First-principles data

| compound | symmetry | case | theory | remark | result |
|---|---|---|---|---|---|
| monoclinic hafnium dioxide | P2$_1$/c | nearest-neighbor Sr$_\text{Hf}$–F$_\text{i}$ pair, minimum-energy configuration at every charge state | DD-r2SCAN | not checked against measurements | lowest principal value of the elastic dipole tensor for q = -3, E$_F$ = E$_{VBM}$ (positive = expansive) 19.0 eV; P$_2$ (principal elastic dipole components ordered P$_1$ ≤ P$_2$ ≤ P$_3$, positive = expansive), q = -3, E$_F$ = E$_{VBM}$ 22.9 eV; largest principal value of the elastic dipole tensor in charge state -3 with the Fermi level at the VBM (positive for lattice expansion) 32.4 eV |
| near-interface oxygen vacancy in a-HfO$_2$/a-Al$_2$O$_3$ | - | 5.5 Å deep in the a-HfO$_2$ layer measured from interface 1, bonded to 3 Hf | r2SCAN | one site in one model; the glass itself may hold the carrier; not converged with the cell's size; a lower structure may be missing; the same calculation in HSE06 missed its lab check | defect level (+2/0) above E$_V$ of a-HfO$_2$ 3.57 eV |
| fivefold-coordinated site on ScF$_3$(100) | - | reaction Sc* + F* + H2O(g) → Sc(OH)* + HF(g) at a top Sc atom (originally bonded to 5 F), surface unit cell of 1.62 nm² | ωB97M-V//r2SCAN+rVV10 | not checked against measurements; includes a rearrangement of the surface | reaction energy of the ligand uptake step 0.36 eV |
| reaction Ni(Me-amd)2* → Ni(Me-amd)* + Me-amd* on Al/Ni-terminated NiAl(110) precovered with 2.4 Me-amd per nm² | - | 1.64 nm² cell, Me-amd: N,N'-dimethylacetamidinate | RPBE//rev-vdW-DF2 | the barrier may be far too high, as the path may not begin at the reactant's lowest pose; the saddle has no imaginary mode on a rigid slab; any barrier to entering the layer is left out | E$_{TS}$ − E(gas-phase reactant) 3.50 eV |
| hafnium zirconate | Pc | Rh$_\text{Hf}$ defect, overall spin moment 1 μB when the defect charge is -4, 0 μB when it is -5, metastable arrangement when it is -4 | HISS | it has rearranged away from the named sites; one charge is never the lowest (negative U); this method missed its lab check | (-4/-5) CTL above the VBM 5.49 eV; (-4/-5) CTL below the CBM 1.01 eV |
| ferroelectric orthorhombic (Pca2_1) Hf$_{0.5}$Zr$_{0.5}$O$_2$(111) sandwiched between short-circuited Rh(111) electrodes | - | 6 cation planes thick, ordered alloy, fcc Rh strained to fit the film, abrupt single-domain model, polarization counted from cubic fluorite, with 1/2 O added for each outermost cation at its top interface, polarized toward the top interface | TASK on r2SCAN+rVV10 geometries | the same calculation in HSE06 missed its lab check | electron injection barrier at the electrode from which the polarization points away 2.61 eV; Schottky barrier for electrons Φ$_{Bn}$ (P toward the contact) 3.32 eV; hole Schottky barrier height with polarization pointing away from the interface 2.72 eV; Schottky barrier for holes Φ$_{Bp}$ (P toward the contact) 2.01 eV |
| o-ZrO$_2$ (Pca2₁, polar) | - | (101) film, equibiaxial strain -2% (tensile positive) | HSE06 on r2SCAN+rVV10 geometries | not checked against measurements | calculated energy gap 5.52 eV |
| beta-trisilicon tetranitride | P6$_3$/m | Re$_\text{Si}$ defect, charge +2, spin 1/2, about Cs symmetry, nucleus: Si with 4 N at 1.71 to 1.79 Å, 3.17 Å from the atom with the most spin | HSE06 | - | N↑ − N↓ in the atom's Voronoi cell 0.007 electrons; N$_s$↑ − N$_s$↓ in the atom's PAW sphere 0.002 electrons; p-orbital spin population in the atom's PAW sphere 0.005 electrons; d contribution to the site's PAW-sphere spin magnetisation 0.001 electrons |